DFT results

| Compound | Symmetry | Method | Result |
|---|---|---|---|
| OSSrZn | Pnma | r²SCAN | electron mass (along b) 0.24 m_e; electron mass (along c) 0.30 m_e; electron mass (along a) 0.40 m_e |
| MgMn5O24P6Ti | P1 | r2SCAN+U | electron mass (at 3° from [1−10]) 5.6 m_e; electron mass (at 8° from [111]) 23 m_e |
| Ge2O12STa2 | Cc | r²SCAN | electron mass (at 11° from [10−1]) 8.0 m_e; electron mass (at 22° from [101]) 8.5 m_e; electron mass (along b) 11 m_e |
| CdMg2P2 | P3m1 | r²SCAN | electron mass (in the ab plane) 0.27 m_e; electron mass (along c) 0.28 m_e |
| ordered CsI0.5Br0.5 | R-3m | r2SCAN+rVV10 | electron mass (in the ab plane) 0.38 m_e; electron mass (along c) 0.37 m_e |
| C10H16N8O3 | I41 | r2SCAN+rVV10 | electron mass (in the ab plane) 23 m_e; electron mass (along c) 21 m_e |
| Ag6O7Si2 | P2/c | r²SCAN | electron mass (at 17° from a) 0.40 m_e; electron mass (at 17° from the normal to the ab plane) 0.53 m_e; electron mass (along b) 0.89 m_e |
| Ba3O9Ti2V | C2/m | r2SCAN+U | electron mass (along [101]) 0.65 m_e; electron mass (at 20° from [10−1]) 1.4 m_e; electron mass (along b) 1.4 m_e |